Computed values

* the aqueous cleavage of the Si-Ge bond of Si(GeH3)2(OH)-GeH3 (a cluster model of SiGe) by water, 3 further explicit waters, in pure water, associative path: LC-ωPBE-D3(BJ)/SMD//B3LYP-D4 (remark: this method missed its lab check; a lower path may exist; ωB97M-V's barriers for Ge and SiGe are far above those from measured etch rates) overall free-energy barrier ΔG‡ (25 °C, largest climb from the reactants or any earlier minimum) 100.5 kJ/mol, log10 k (Eyring, per bond, k in s⁻¹, 25 °C, pure water) -4.8
* the aqueous cleavage of the Si-O bond of Si(OSiH3)2(OCH3)-OSiH3 (a cluster model of SiO2) by HF2⁻, 3 further explicit waters, etchant at 1 mol/L, associative path: ωB97M-V/SMD//B3LYP-D4 (remark: this method missed its lab check) overall free-energy barrier ΔG‡ (25 °C, largest climb from the reactants or any earlier minimum) 55.8 kJ/mol, common logarithm of the transition-state theory (TST) rate per bond per second in 1 molar etchant at 25 °C 3.0, log10 of the bimolecular Eyring rate constant per bond (L mol⁻¹ s⁻¹, 25 °C, dilute limit) 3.0
* the aqueous cleavage of the In-O bond of In(OH)F(H2O)-OIn(OH)2(H2O) (a cluster model of In2O3) by H3PO4, 3 further explicit waters, etchant at 1 mol/L, an alternative to the lowest path found, a path on which the metal first binds the new group: LC-ωPBE-D3(BJ)/SMD//B3LYP-D4 (remark: this method missed its lab check; the metal has fewer neighbors than in many solids, so may react far more easily than its film; the metal may hold too few waters; ωB97M-V's barriers on metals are below measured ones; forms with a further bridge, which can be much lower, were left out) overall free-energy barrier ΔG‡ (25 °C, largest climb from the reactants or any earlier minimum) 51.4 kJ/mol
* aqueous-phase silicon–oxygen bond scission by HF₂⁻ in silicon oxynitride modeled as the Si(NH₂)(OH)₂-OSiH₃ cluster, 3 further explicit waters, etchant at 1 mol/L, a second alternative to the lowest path found, associative path: LC-ωPBE-D3(BJ)/SMD//B3LYP-D4 (remark: this method missed its lab check) overall free-energy barrier ΔG‡ (25 °C, largest climb from the reactants or any earlier minimum) 77.2 kJ/mol
* combined attack of HF(aq) and H₃O⁺(aq) that cleaves the Si–N bond in silicon nitride modeled as the cluster Si(OH)₃-NHSiF₃, 3 further explicit waters, etchant at 1 mol/L, its parts already together, an alternative to the lowest path found, associative path: ωB97M-V/SMD//B3LYP-D4 (remark: this method missed its lab check; ωB97M-V's Si-N barriers are far below those from measured etch rates) overall free-energy barrier ΔG‡ (25 °C, largest climb from the reactants or any earlier minimum) 58.2 kJ/mol
* aqueous etch step in which H2O, aided by the F⁻ ion, breaks the Si-Ge bond of the SiGe model cluster SiH₂(GeH₃)-GeH₃, 3 further explicit waters, etchant at 1 mol/L, an alternative to the lowest path found, associative path: LC-ωPBE-D3(BJ)/SMD//B3LYP-D4 (remark: this method missed its lab check; rough, as a constrained structure stands in for a saddle; ωB97M-V's barriers for Ge and SiGe are far above those from measured etch rates) overall free-energy barrier ΔG‡ (25 °C, largest climb from the reactants or any earlier minimum) 112.8 kJ/mol
* aqueous-phase scission of the zirconium–oxygen bond in Zr(OH)₂F-OZr(OH)₃ (a molecular model for ZrO₂) by H₂O₂ (whose oxygen–oxygen bond stays intact), 3 further explicit waters, etchant at 1 mol/L, a path on which the metal first binds the new group: PBE0-D3(BJ)/SMD//B3LYP-D4 (remark: this method missed its lab check; a lower path may exist; the metal has fewer neighbors than in many solids, so may react far more easily than its film; the metal may hold too few waters; ωB97M-V's barriers on metals are below measured ones; forms with a further bridge, which can be much lower, were left out) overall free-energy barrier ΔG‡ (25 °C, largest climb from the reactants or any earlier minimum, even an off-pathway one) 81.3 kJ/mol, common logarithm of the transition-state theory (TST) rate per bond per second in 1 molar etchant at 25 °C -1.4
* aqueous cleavage of the Si-C bond of Si(OH)3-CH2SiH3 (a cluster model of SiC or SiCO) by HF with H3O⁺, 3 further explicit waters, etchant at 1 mol/L, its parts already together, dissociative path: ωB97M-V/SMD//B3LYP-D4 (remark: this method missed its lab check) overall free-energy barrier ΔG‡ (25 °C, largest climb from the reactants or any earlier minimum) 149.8 kJ/mol, per-bond log10 TST rate (rate in s⁻¹) for 1 M preassociated etchant at T = 25 °C -13.5